[CCSD(T)//ωB97X-D3(BJ)] gas-phase dissociative ionization e⁻ + La(vinyl)3 → La(vinyl)2 + C2H3⁺ + 2 e⁻ (remark: not checked against measurements): thermodynamic threshold (T = 0 K) = 11.96 eV
[r2SCAN with HSE06 band edges + a polaron self-interaction correction] ordered Sc₀.₁₂₅Al₀.₈₇₅N (Cm), lithium incorporated on the aluminum sublattice, ordered compound, not a random alloy, Wyckoff site 2a, 4 × N at d_avg = 1.91 Å (remark: a lower state may be missing; such peaks were too low in GaN): vertical emission energy for radiative electron capture by the -1 state = 2.72 eV